First-principles data

Task: estimate the r2SCAN+rVV10//rev-vdW-DF2 result for Al(C2H5)2(dmap) adsorbed on Al-terminated Ni2Al3(10-11) (dmap: 1-dimethylamino-2-propoxide) (remark: the same calculation in rev-vdW-DF2 missed its lab check).
Answer: adsorption energy (negative if bound) -2.06 eV and formation energy (against Al(s), CH4(g), H2O(g), NH3(g) and H2(g)) 4.52 eV

Task: estimate the HISS result for an O vacancy near the interface of SiO2 on the ±c polar faces of 4H-SiC (3.1 Å into the amorphous SiO2 from interface 1, the Si face, (0001), of 4H-SiC against SiO2, total charge 0, reaction: Si-Si + HF → Si-F + H-Si) (remark: one path at one site in one model; not checked against measurements).
Answer: forward barrier 0.73 eV, reverse barrier 2.64 eV and reaction energy (final less initial state) -1.91 eV